Computed values

Compound & Symmetry & Theory & Result \\
\hline
orthorhombic Li-Au-Sn compound LiAu2Sn2 & Pmmn, no. 59 & DFT-r2SCAN & theoretical density 9.99 g/cm³; decomposition energy (negative if stable) 9 meV/atom; atomization energy per atom 3.27 eV per atom; total density of states (TDOS) at EF 0.266 per eV per atom \\
cubic Nb-In-Sn compound Nb6InSn & Pm-3, no. 200 & DFT-r2SCAN & E_form -0.1 eV per atom \\